First-principles data

Hg4S2SeTe [Pmm2] / r2SCAN / unit cell dimension a 4.352 Å / b 8.711 Å / length of lattice vector c 6.144 Å
CaZrO3 [R-3], (10-11) surface, 9.2 Å film / HSE12s (remark: doubtful: it includes the strain energy of another functional's geometry) / E_surf 1.3 J m-2
wurtzite-stannite MgCu2SiS4, Ge_Si, 1 of 4 replaced / HSE06 / theoretical maximum gap around the Fermi energy 2.699 eV / theoretical HOMO-LUMO gap 2.699 eV; vs observed: undoped MgCu2SiS4 (orthorhombic, Pmn21): band gap 3.2 eV
Cd3Zn2Se2Te3 [R3m] / MACE-MPA-0 (machine-learned potential) / E_f -0.5 eV atom⁻¹